compound; theory; log10 of the contact resistivity in Ω cm²
Ga-doped a-Ti0.33(Si,Ge)0.67/Si0.5Ge0.5 contact sample 3 (dopant on Si site 1, plane 3, coordination: 1 Ge + 3 Si); a tunnelling model on r²SCAN (VASP, unrelaxed, k points: 6); -9.36
P_Si at the a-Co0.50Si0.50/Si contact (plane 5, site 1, 4 Si neighbours, sample 1); a tunnelling model on HSE06 (our DFT code, unrelaxed); -9.41